{"compound": "hydroxyl-covered α-Al2O3(0001) bearing 5.1 bridging and 5.1 terminal OH per nm²", "system": "surface Al atom (bonded to 4 O, and to O of the adsorbate; 1.6 Å below the adsorbate-free surface's top heavy atom) beside intact adsorbed EtOH, coverage 0.73 per nm²", "method": "r2SCAN ΔSCF on r2SCAN+rVV10 geometries", "remark": "its calibration, in a metal, may not carry over; a bond of the surface opens", "Al 2p3/2 core-level binding energy (CLBE, from the surface's pre-adsorption vacuum level, aligned to one measured peak) [eV]": 80.55}